DFT results

At the r2SCAN level, rubidium aluminium sulfate (P-3m1) shows a magnetic moment of 0.0 μB per atom.
According to r2SCAN, calcite-type gallium borate has a magnetic moment of 0.0 μB per atom.
At the r2SCAN level, NaWMoO6 (P4mm) shows a magnetic moment of 0.0 μB per atom.
At the r2SCAN level, NaGaH8 (I-4) shows a magnetic moment of 0.0 μB per atom.
According to r2SCAN+D4, (SCl2)(PSCl3) (P1) has a magnetic moment of 0.0 μB per atom.
At the r2SCAN level, Tl2CdI2Cl2 (I4/mmm) shows a magnetic moment of 0.0 μB per atom.
According to r2SCAN, Ba2GdWO6 (Fm-3m) has a magnetic moment of 0.8 μB per atom.
According to r2SCAN+U, MnHfF6 (R-3) has a magnetic moment of 0.0 μB per atom.
According to PBEsol, Ta2MoOs (Fm-3m) has a magnetic moment of 0.0 μB per atom.
According to r2SCAN, CuPt2O4 (P42/mmc) has a magnetic moment of 0.0 μB per atom.
At the PBE level, AlTiTaO6 (Fdd2) shows a magnetic moment of 0.0 μB per atom.
According to optB86b-vdW, diphosphorus triselenide (C2) has a magnetic moment of 0.0 μB per atom.
According to rev-vdW-DF2, defect chalcopyrite CdIn2Te4 (I-4) has a magnetic moment of 0.0 μB per atom.
According to PBE, BaSb2 (P21/m) has a magnetic moment of 0.0 μB per atom.
According to PBE, Cr4GaB4 (Immm) has a magnetic moment of 0.0 μB per atom.
According to r2SCAN, LuVO3 (R-3) has a magnetic moment of 0.4 μB per atom.